gas-phase dissociation Ru(allyl)(cod)⁺ → Ru(allyl)⁺ + cod, cod: 1,5-cyclooctadiene by ωB97M-V//ωB97X-D3(BJ) (remark: not checked against measurements) → dissociation energy D_0 3.22 eV
gas-phase dissociation ZrCl3(OEt)⁻ → ZrCl3 + OEt⁻ by ωB97M-V//ωB97X-D3(BJ) (remark: not checked against measurements) → dissociation energy D_0 4.42 eV
the gas-phase dissociation CoCp(C2H4)2⁺ → CoCp(C2H4) + C2H4⁺ by ωB97M-V//ωB97X-D3(BJ) (remark: not checked against measurements; the double hybrid and the other functionals disagree) → dissociation energy D_0 4.37 eV
the gas-phase dissociation ZrBr⁺ → Zr⁺ + Br by ωB97M-V//ωB97X-D3(BJ) (remark: not checked against measurements; includes a large, rough spin-orbit shift; an atom's spin-orbit lowering may be too small) → dissociation energy D_0 3.97 eV